Calculated properties

monoclinic CaZrP₂O₈ (space group C2/m)
functional: rMS-RPBEl
conduction-band effective mass: 1.81 mₑ

monoclinic ordered Cd₀.₂₅Hg₀.₅Zn₀.₂₅S (space group Cm)
functional: DFT-HSE06
conduction-band effective mass: 0.13 mₑ

tetragonal rubidium cesium technetium oxide (Rb₂CsTcO₄) (space group I-4)
functional: r2SCAN-L
conduction-band effective mass: 1.72 mₑ

rhombohedral sodium yttrium indium iodide (Na₂YInI₆) (space group R3)
functional: DFT-r2SCAN
conduction-band effective mass: 1.03 mₑ

hexagonal cesium yttrium telluride (CsYTe₂) (space group P6₃/mmc)
functional: AK13
conduction-band effective mass: 0.79 mₑ

MgBeSn2As4 (space group I-4)
functional: rVV10
remark: doubtful: the gap is so narrow that the bands may be inverted
conduction-band effective mass: 0.03 mₑ

monoclinic Sn₆STe₅ (space group C2/m)
functional: optB88-vdW
remark: doubtful: the gap is so narrow that the bands may be inverted
conduction-band effective mass: 0.10 mₑ

Zn4TeSe3 (space group Cm)
functional: DFT-r2SCAN
remark: doubtful: this method may have relaxed the cell to another structure than the given one
conduction-band effective mass: 0.18 mₑ

trigonal SrPtSeO₆ (space group P312)
functional: DFT-PBEsol
remark: doubtful
conduction-band effective mass: 1.47 mₑ

monoclinic indium hafnium bromide (In₂HfBr₆) (space group C2/m)
functional: optB88-vdW
remark: doubtful
conduction-band effective mass: 1.44 mₑ

trigonal calcium magnesium antimonide (CaMg₅Sb₄) (space group P-3m1)
functional: DFT-PBEsol
remark: doubtful: the gap is so narrow that the bands may be inverted
conduction-band effective mass: 0.28 mₑ

tetragonal Ag₂ZnSiO₄ (space group I-42m)
functional: r2SCAN+D3(BJ)-ATM
conduction-band effective mass: 0.33 mₑ

monoclinic ordered Cd₀.₅Zn₀.₅Se₀.₇₅Te₀.₂₅ (space group Pm)
functional: WC
conduction-band effective mass: 0.06 mₑ

Mg2PbSiAs4 (space group I-4)
functional: DFT-HSE06
remark: doubtful
conduction-band effective mass: 0.33 mₑ

Mg3CdZn2O6 (space group P3m1)
functional: DFT (LDA)
conduction-band effective mass: 0.28 mₑ

GaAlWO6 (space group P-31c)
functional: DFT-r2SCAN
conduction-band effective mass: 1.15 mₑ

trigonal Zn₆SSeTe₄ (space group P3m1)
functional: DFT-r2SCAN
conduction-band effective mass: 0.16 mₑ

trigonal ZrN₂O₆F₂ (space group P-3m1)
functional: r2SCAN+D3(BJ)
conduction-band effective mass: 0.86 mₑ

triclinic potassium gallium fluoride (KGaF₃) (space group P-1)
functional: PBEsol+D3(BJ)
conduction-band effective mass: 0.95 mₑ

rhombohedral YGaCO (space group R-3m)
functional: DFT (LDA)
conduction-band effective mass: 0.54 mₑ

Ge2O3 (space group P21/c)
functional: LAK
conduction-band effective mass: 0.90 mₑ

tetragonal BeMgSi₂As₄ (space group I-42m)
functional: r2SCAN+SOC
conduction-band effective mass: 0.18 mₑ

monoclinic BaCF (space group C2/m)
functional: optB88-vdW
conduction-band effective mass: 0.89 mₑ

orthorhombic ordered Mg₀.₂Hg₀.₄Zn₀.₄Se (space group Imm2)
functional: DFT-PBEsol
remark: doubtful: the gap is so narrow that the bands may be inverted
conduction-band effective mass: 0.04 mₑ

rhombohedral ordered Mg₀.₂₅Hg₀.₅Zn₀.₂₅S (space group R3m)
functional: PBEsol+D3(BJ)
conduction-band effective mass: 0.10 mₑ

orthorhombic beryllium mercury magnesium selenide (BeHgMgSe₃) (space group Imm2)
functional: DFT-r2SCAN
conduction-band effective mass: 0.16 mₑ

cubic Ca₃SiO₅ (tricalcium silicate) (space group P-43m)
functional: BEEF-vdW
conduction-band effective mass: 0.45 mₑ

tetragonal barium hafnium sulfide (Ba₃Hf₂S₇) (space group I4/mmm)
functional: TASK
conduction-band effective mass: 0.30 mₑ

tetragonal LiGaS₂ (lithium thiogallate) (space group I-42d)
functional: rSCAN
conduction-band effective mass: 0.37 mₑ

cubic SrGeF₆ (strontium hexafluorogermanate) (space group Fm-3m)
functional: TM
conduction-band effective mass: 0.65 mₑ

orthorhombic ordered HfSi₀.₅Ge₀.₅O₄ (space group C222)
functional: DFT-PBEsol
conduction-band effective mass: 0.58 mₑ

orthorhombic MgSiPSb (space group I2₁2₁2₁)
functional: DFT-r2SCAN
conduction-band effective mass: 0.26 mₑ